amorphous SiO2 surface bearing 4.1 OH groups per nm², reaction O-H* + MoO2Cl2 → O-MoO2Cl* + HCl at a full inhibitor layer of butylphosphonic acid (bound by BuPO3H2 + OH* → PC4H10O3* + H2O; 3.4 per nm²), less one molecule per cell,, 1.45 nm² supercell / HSE06-D3(BJ)//r2SCAN+rVV10 (remark: not checked against measurements; an unconfirmed saddle; one patch of a glass that a learned potential made; the slab has a lower form) / transition-state level, with the zero of energy at the separated reactants -0.33 eV / activation energy from the adsorbed state 1.09 eV
amorphous Si3N4 surface with 4.3 NH2 nm⁻² and 4.3 NH nm⁻², reaction N-H* + MoO2Cl2 → N-MoO2Cl* + HCl at a full inhibitor layer of benzotriazole (bound by benzotriazole + NH2* → C6H4N3* + NH3; 3.4 per nm²), less one molecule per cell,, 1.16 nm² supercell / rev-vdW-DF2//r2SCAN+rVV10 (remark: not checked against measurements; its edge-sharing tetrahedra may be unusually reactive; one patch of a glass that a learned potential made; the slab has a lower form) / transition-state level, with the zero of energy at the separated reactants 0.46 eV / activation energy from the adsorbed state 1.47 eV / ΔEr for forming the adsorbed products from the non-interacting reactants 0.28 eV / reaction energy including product desorption, relative to the separated reactants 0.06 eV
pristine W(110), reaction Ru(C6H6)(chd) → C12H13Ru* + H* (by C-H scission; Ru(C6H6)(chd) = (benzene)(1,3-cyclohexadiene)ruthenium), 1.13 nm² supercell / rev-vdW-DF2//r2SCAN+rVV10 (remark: r2SCAN+rVV10 missed its lab check on barriers) / transition-state level, with the zero of energy at the separated reactants -3.48 eV
pristine Ru(0001), reaction Ru(tmm)(CO)3 → Ru(tmm)(CO)2* + CO* (Ru(tmm)(CO)3 = tricarbonyl(trimethylenemethane)ruthenium) at a full inhibitor layer of C6H6 (bound by C6H6 → C6H6*; 2.5 per nm²), 1.57 nm² supercell / r2SCAN+rVV10 (remark: not checked against measurements; includes a rearrangement of the surface; the inhibitors move aside, over an unknown barrier; the top may be a constrained point on the way into the layer) / transition-state level, with the zero of energy at the separated reactants 1.12 eV / shift of the transition-state energy by the inhibitor, inhibited less uninhibited surface, each at its best site 5.05 eV